First-principles data

Q: What does HSE06 give for PdZnO2 in R-3m?
A: The D(E) averaged from about 0.2 eV below to about 0.2 eV above EF is 0.416 states/eV per atom and the average electron speed at the Fermi level is 6.215 10⁵ m/s.

Q: What does WC give for Ti6Ge2Si in P-62m, no. 189?
A: The D(E) averaged from about 0.2 eV below to about 0.2 eV above EF is 0.557 states/eV per atom.